bare C54-TiSi2(001), N atom (bonded to 2 C and Hf; one of 2 alike) of intact adsorbed Hf(NMe2)4, coverage 0.64 per nm²
functional: r2SCAN on r2SCAN+rVV10 geometries
remark: the thin slab distorts; the surface is metastable, as it has a lower form
N Bader charge (ground state): -1.26 e
Bader charge of N with the core hole (hole charge included): -1.18 e
extra electrons in the adsorbate's Bader volumes with the core hole relative to the ground state (overestimate of charge transfer): 0.57

a-Si$_3$N$_4$ with 4.3 NH$_2$/nm² and 4.3 NH/nm², surface N atom (bonded to 3 Si; 3.6 Å below the adsorbate-free surface's top heavy atom) beside reacted MeSO3H (split into CH3O3S (on Si) and H (on N)), areal coverage of 0.86 per square nanometer
functional: r2SCAN on r2SCAN+rVV10 geometries
remark: one small patch, and a learned potential made the glass; the surface is metastable, as it has a lower form; other products may be lower
N Bader charge (ground state): -2.28 e
Bader charge of N with the core hole (hole charge included): -1.71 e

α-quartz SiO$_2$(0001) surface at a geminal hydroxyl coverage of 9.7 nm⁻², N atom (in C11H25HfN3; bonded to H, 2 C and Hf; donating an H bond to O; N-C 1.47 to 1.48 Å, N-Hf 2.31 Å) of reacted HfCp(NMe2)3 (turned into C11H25HfN3 (with H2 from the slab, on O)), areal coverage of 0.70 per square nanometer
functional: r2SCAN on r2SCAN+rVV10 geometries
remark: other products may be lower
N Bader charge (ground state): -1.27 e
Bader charge of N with the core hole (hole charge included): -1.23 e
extra electrons in the adsorbate's Bader volumes with the core hole relative to the ground state (overestimate of charge transfer): 0.11

2×1-reconstructed Si(100) slab with both atoms of every dimer singly H-terminated, N atom (in C2H6N; bonded to 2 C, and to Si of the surface) of reacted Sn(NMe2)4 (split into C6H18N3Sn (on Si) and C2H6N (on Si)), areal coverage of 0.85 per square nanometer
functional: r2SCAN on r2SCAN+rVV10 geometries
remark: other products may be lower
N Bader charge (ground state): -1.54 e
Bader charge of N with the core hole (hole charge included): -1.34 e
extra electrons in the adsorbate's Bader volumes with the core hole relative to the ground state (overestimate of charge transfer): 0.19

aluminum nitride, vacancy–H complex (V$_{N}$–H$_{i}$), charge 0, atom: N with 4 Al at 1.86 to 1.90 Å, 2.3 Å from the defect
functional: DFT (r2SCAN)
net Bader charge on N in the ground state: -2.38 e
change in N Bader charge relative to the perfect crystal: 0.02 e

gallium nitride, substitutional Mg on the Ga site, q = -1
functional: DFT (r2SCAN)
mean QTAIM charge q(N) of 4 atoms 2.0 Å from the centre of the defect: -1.72 e
mean QTAIM charge q(Ga) of 11 atoms 3.2 Å from the centre of the defect: 1.61 e

bare non-crystalline InGaZnO$_4$, N atom (bonded to 2 C and Si, and to In of the surface) of intact adsorbed SiH3(NiPr2), areal coverage of 0.86 per square nanometer
functional: r2SCAN on r2SCAN+rVV10 geometries
remark: one small patch, and a learned potential made the glass; partly dissociated, with a bond stretched by over 18%; at best metastable, as a reacted form is lower; a bond of the surface opens
N Bader charge (ground state): -1.34 e
Bader charge of N with the core hole (hole charge included): -1.26 e
extra electrons in the adsorbate's Bader volumes with the core hole relative to the ground state (overestimate of charge transfer): 0.29

H/Ru(0001) (1 ML, fcc hollow), N atom (in C6H19N2Si, which has no bond to the surface; bonded to 2 C and Si) of reacted SiMe2(NMe2)2 (turned into C6H19N2Si (with H from the slab, with no bond to the surface)), areal coverage of 0.99 per square nanometer
functional: r2SCAN on r2SCAN+rVV10 geometries
remark: other products may be lower; the hole is probably overscreened in this small cell; a charge-transfer final state, so the main line may lie higher
Bader charge of N with the core hole (hole charge included): -1.35 e
extra electrons in the adsorbate's Bader volumes with the core hole relative to the ground state (overestimate of charge transfer): 0.49

bare Rh(111), N atom (in C8H24N4Ta; bonded to 2 C and Ta, and to Rh of the surface; one of 2 alike) of reacted Ta(NMe2)5 (split into C8H24N4Ta (on Rh) and C2H6N (on Rh)), coverage 1.01 per nm²
functional: r2SCAN on r2SCAN+rVV10 geometries
remark: other products may be lower
N Bader charge (ground state): -1.14 e
Bader charge of N with the core hole (hole charge included): -1.15 e
extra electrons in the adsorbate's Bader volumes with the core hole relative to the ground state (overestimate of charge transfer): 0.75
CLS_max − CLS_min for N 1s over like atoms (initial state): 0.34 eV

bare TiN(100), N atom (bonded to 2 C and Si) of intact adsorbed SiH3(NiPr2), coverage 0.86 per nm²
functional: r2SCAN on r2SCAN+rVV10 geometries
remark: the hole is probably overscreened in this small cell
Bader charge of N with the core hole (hole charge included): -1.30 e
extra electrons in the adsorbate's Bader volumes with the core hole relative to the ground state (overestimate of charge transfer): 0.43

an extra N atom in amorphous Ti42Si8N50, in one cell, at the highest saddle of the easiest endless path, with nearby atoms Ti 1.89, Ti 1.99, Si 2.21 Å away
functional: DFT (r2SCAN)
remark: a learned potential made the glass
net Bader charge of the nitrogen atom: -1.52 e
approximate partial molar volume of nitrogen (per atom): 2.7 Å3
largest displacement of any host atom (here N): 2.98 Å

bare (111)-oriented iridium surface, N atom (bonded to N, and to Ir of the surface) of intact adsorbed N2, areal coverage of 0.98 per square nanometer
functional: r2SCAN on r2SCAN+rVV10 geometries
N Bader charge (ground state): -0.51 e
Bader charge of N with the core hole (hole charge included): -0.78 e
extra electrons in the adsorbate's Bader volumes with the core hole relative to the ground state (overestimate of charge transfer): 0.91